First-principles data

AuInSn (P63mc) by r2SCAN -> energy of formation -0.13 eV per atom
TaGeP (P4/nmm) by vdW-DF-cx (remark: doubtful: it includes the strain energy of another functional's geometry) -> energy of formation -0.48 eV per atom
B20 CoSi (P213) by RPA@PBEsol (remark: doubtful: it includes the strain energy of another functional's geometry) -> energy of formation -0.46 eV per atom [experimental value: formation enthalpy -95.9 kJ/mol, or -0.497 eV/atom (298 K)]
ordered W₀.₅Mo₀.₅S₂ (R3m) by rVV10 -> energy of formation -0.93 eV per atom